First-principles data

When La3Se2SF3 [R32, no. 155] is calculated with HSE06, the calculated min. direct gap is 2.297 eV.
We ran PBEsol+D3(BJ) on BeZn2Se2Te [P3m1, no. 156] and found that its calculated min. direct gap is 1.252 eV.
We ran HSE06 on the rubidium potassium gallium fluoride RbKGaF5 [Pmmm, no. 47] and found that its calculated min. direct gap is 7.999 eV.
We ran HSE06 on ordered Mg0.4Zn0.6O [I4/mmm, no. 139] ((001)-plane biaxial strain: +1%) and found that its calculated min. direct gap is 4.411 eV. As measured, Mg0.4Zn0.6O (alloy, wurtzite, P63mc) has an optical gap of 4.35 eV (film, 298 K, direct-gap plot, excitonic edge, barrier layer, optical transmittance).
We ran vdW-DF-cx on ordered In0.5Al0.5N [R-3m, no. 166] (+3.6% biaxial strain parallel to (0001), zero out-of-plane strain) and found that its calculated min. direct gap is 1.608 eV. Experimentally, In0.5Al0.5N (alloy, wurtzite, P63mc) has an optical gap of 2.56 eV (film, sputtered on sapphire, degenerate n-type 10^20-10^21 cm-3, Burstein-Moss shifted).
We ran HSE06 on ScInN2 [P3m1] (-3% uniaxial strain along [1-100]) and found that its calculated min. direct gap is 2.344 eV.
When the cadmium zinc sulfide CdZn2S3 [I-4m2, no. 119] is calculated with HSE03, the calculated min. direct gap is 2.634 eV.
When Ba4Hf3O10 [I4/mmm] (+1.5% shear strain between [100] and [001]) is calculated with vdW-DF2, the calculated min. direct gap is 3.830 eV.